Simulation summary

Q: What does MS1 give for CoRh₂Y₂ [Immm, orthorhombic] (at 15 GPa)?
A: The net magnetic moment is 0.36 μB per atom.

Task: estimate the r2SCAN result for La2Ni3MnSi4 [P-4m2] (on the lattice of La2Ni3MnGe4).
Answer: net magnetic moment 0.35 μB per atom